Calculated properties

## tetragonal AlPd6Ge (P4/mmm, #123)
r2SCAN results
incompressibility: 179 GPa